First-principles data

Calculations on the gas-phase DEA process e⁻ + In(NCO) → In + NCO⁻ with B2GP-PLYP-D3(BJ)//ωB97X-D3(BJ) (remark: not checked against measurements) yield a 0 K thermochemical threshold energy of 0.73 eV.

Calculations on dissociative electron attachment to gas-phase TeS$_2$ yielding S⁻ and TeS with B2GP-PLYP-D3(BJ)//ωB97X-D3(BJ) (remark: not checked against measurements) yield a 0 K thermochemical threshold energy of 0.54 eV.